Computed values

At the ωB97M(2) with measured sublimation enthalpies level, the reaction Ru(acac)3(g) + 3/2 Al(CH3)3(g) → Ru(s) + 3/2 Al(acac)(CH3)2(g) + 15/4 C2H4(g) + 3/2 CO2(g) (acac: acetylacetonate) (remark: the same calculation in ωB97M-V missed its lab check) shows a reaction enthalpy at 298 K of -1.68 eV. At the ωB97M(2) with measured sublimation enthalpies level, the reaction MoO2I2(g) + 4 BH3(g) → Mo(s) + 2 BH2OH(g) + 2 BH2I(g) + H2(g) (remark: the same calculation in ωB97M-V missed its lab check) shows a reaction enthalpy at 298 K of -4.03 eV. At the ωB97M(2) with measured sublimation enthalpies level, the reaction Rh(C2H4)2(acac)(g) + 7 O2(g) → Rh(s) + 7 CO2(g) + 2 CO(g) + 15/2 H2(g) (acac: acetylacetonate) (remark: the same calculation in ωB97M-V missed its lab check) shows a reaction enthalpy at 298 K of -27.48 eV.